Calculated properties

Calculations on monoclinic Fr5SbTe4 (#8) with r²SCAN+D4 yield a formation energy of -0.85 eV per atom.
Calculations on rhombohedral MgHfF6 (#148) with r²SCAN yield a formation energy of -4.00 eV per atom.
Calculations on the (110) surface of NaAgBeSiS4 (C2221) with r²SCAN yield an ionization potential of 6.17 eV.
Calculations on tetragonal NaHg2AlO4 (#114) with r²SCAN+rVV10 yield a mass density of 7.58 g/cm^3 and a cohesive energy of 3.78 eV per atom.
Calculations on monoclinic Fe2Si2O7 (#12) with r²SCAN+U yield a K0 of 186 GPa.
Calculations on the (11-21) facet of hexagonal NiP (nickel monophosphide) (#194) (spin-unpolarized) with r²SCAN yield an electron work function of 5.03 eV.
Calculations on tetragonal CuAlP4 (#76) with r²SCAN yield an average volume per atom of 18.9 Å³/atom.
Calculations on tetragonal TaV2Si (#131) with r²SCAN yield a total magnetic moment per atom of 0.00 Bohr magnetons per atom.
Calculations on Cs2NbI4F2 (I4/mmm) with HSE06 yield a computed E_gap of 2.70 eV.
Calculations on triclinic Bi4Nb4O15Cl2 (#2) with r²SCAN+D4 yield a K0 of 77 GPa.
Calculations on cubic Cs2Ta3IO12 (#212) with r²SCAN yield an average volume per atom of 15.6 Å³/atom.
Calculations on Cd15SnGe16N32 (P1) with r²SCANh yield a computed E_gap of 0.87 eV.
With HSE06, we obtain for monoclinic SrLa23V7O44(CO4) (#6) (remark: the magnetic order is undecided) a total magnetic moment per atom of 0.17 Bohr magnetons per atom.
Calculations on monoclinic GaClF2 (#14) with r²SCAN+rVV10 yield a formation energy of -2.37 eV per atom.
With PBEsol, we obtain for cubic Mg2VRh4Al (#227) a rigidity modulus of 91 GPa and a Young's modulus of 235 GPa.
Calculations on LaInTe (P4/nmm) with a learned potential, on slabs that it relaxed and DFT didn't yield an average surface energy of the equilibrium crystal shape from slabs relaxed with a machine-learned potential rather than DFT of 0.61 J/m2, a Wulff area fraction of the main facet family from slabs relaxed with a machine-learning potential but not with DFT of 53 %, a flatness of the Wulff polyhedron based on surface slabs relaxed only with a machine-learned force field of 1.24, an elongation of the Wulff construction from slabs optimized with a machine learning interatomic potential but not with DFT of 1 and a Wulff shape sphericity (MLIP-relaxed slabs, no DFT relaxation) of 0.93.